[DFT (PBEsol)] Mg2Zr3Cu (P4/mmm, no. 123) (remark: doubtful: the cell is unstable against strain in DFT): elastic constant C11 = 74.53 GPa, elastic constant C12 = 93.94 GPa, elastic constant C13 = 69.69 GPa, elastic constant C33 = 97.26 GPa, elastic constant C44 = 58.30 GPa